First-principles data

compound; space group; theory; result
Nb-Pd-Pt compound Nb2PdPt5; C222; PET-MAD-S 1.6 (machine-learned potential); "shear modulus (Hill average) 97.62 GPa; Young's modulus (Hill average) 253.4 GPa; highest zone-centre vibration of the computed cell 195.7 cm⁻¹; energy of mixing from NbPd3 and NbPt3 in the I4/mmm structure 0.013 meV/atom; Poisson's ratio (Hill average) 0.298; longitudinal speed of sound in a polycrystal 4.485 km/s"
Ti-In-Zn compound Ti3InZn2; P4/mmm; PET-OMAD-S (machine-learned potential); "shear modulus (Hill average) 50.47 GPa; Young's modulus (Hill average) 131.5 GPa; elastic constant C11 154.2 GPa; elastic constant C12 82.72 GPa; elastic constant C13 95.63 GPa; elastic constant C33 145.7 GPa"
Ba3Zn2; P-3m1; PET-OMAD-S (machine-learned potential); "shear modulus (Hill average) 9.01 GPa; Young's modulus (Hill average) 22.76 GPa; elastic constant C11 27.62 GPa; elastic constant C12 10.69 GPa; elastic constant C13 10.24 GPa; elastic constant C33 26.35 GPa"
Sr-Ca-Pt-Cu compound Sr3CaPt6Cu2; R3m; PET-OMat-S (machine-learned potential); "shear modulus (Hill average) 44.81 GPa; Young's modulus (Hill average) 117.4 GPa; highest zone-centre vibration of the computed cell 202.3 cm⁻¹; energy of mixing from Ca2Pt3Cu and Sr2Pt3Cu in the R-3m structure 4.643 meV/atom; Poisson's ratio (Hill average) 0.310; longitudinal speed of sound in a polycrystal 3.789 km/s"
Nb-Ta-Mo compound Nb2TaMo; Cmm2; MACE-MPA-0 (machine-learned potential); "shear modulus (Hill average) 42.82 GPa; Young's modulus (Hill average) 120.2 GPa; Poisson's ratio (Hill average) 0.404; longitudinal speed of sound in a polycrystal 4.938 km/s; transverse speed of sound in a polycrystal 1.981 km/s; elastic Debye temperature 256.8 K"
CuNbF6 (copper niobium fluoride); Fm-3m; SevenNet-l3i5+D3(BJ) (machine-learned potential); "shear modulus (Hill average) 12.53 GPa; Young's modulus (Hill average) 34.22 GPa; elastic constant C11 72.45 GPa; elastic constant C12 27.17 GPa; elastic constant C44 8.25 GPa; Poisson's ratio (Hill average) 0.365"
Mn-Fe-Al compound MnFe2Al3; P4/mmm; PET-OMat-S (machine-learned potential); "shear modulus (Hill average) 81.33 GPa; Young's modulus (Hill average) 207.7 GPa; elastic constant C11 224.1 GPa; elastic constant C12 111.7 GPa; elastic constant C13 133.9 GPa; elastic constant C33 190.3 GPa"
BeAg2PbSe4 (beryllium silver lead selenide); I-4; PET-OMat-S (machine-learned potential); "shear modulus (Hill average) 15.69 GPa; Young's modulus (Hill average) 42.40 GPa; elastic constant C11 61.74 GPa; elastic constant C12 42.83 GPa; elastic constant C13 40.73 GPa; elastic constant C33 57.68 GPa"
MgHg4O5 (magnesium mercury oxide); I4/m; SevenNet-l3i5 (machine-learned potential); "shear modulus (Hill average) 24.06 GPa; Young's modulus (Hill average) 65.87 GPa; elastic constant C11 92.62 GPa; elastic constant C12 60.50 GPa; elastic constant C13 103.7 GPa; elastic constant C33 196.7 GPa"
Li3YAs2; P-3m1; PBEsol; "shear modulus (Hill average) 48.97 GPa; Young's modulus (Hill average) 114.8 GPa; elastic constant C11 132.6 GPa; elastic constant C12 23.96 GPa; elastic constant C13 23.01 GPa; elastic constant C33 120.5 GPa"
In3Ga2As2Sb3; R3m; PET-MAD-S 1.6+D3(BJ) (machine-learned potential); "shear modulus (Hill average) 26.21 GPa; Young's modulus (Hill average) 67.17 GPa; elastic constant C11 89.82 GPa; elastic constant C12 33.83 GPa; elastic constant C13 27.80 GPa; elastic constant C33 102.1 GPa"
Hg2MgSeTe2; Cm; PBEsol; "shear modulus (Hill average) 13.07 GPa; Young's modulus (Hill average) 35.54 GPa; Poisson's ratio (Hill average) 0.359; longitudinal speed of sound in a polycrystal 3.009 km/s; transverse speed of sound in a polycrystal 1.410 km/s; elastic Debye temperature 148.9 K"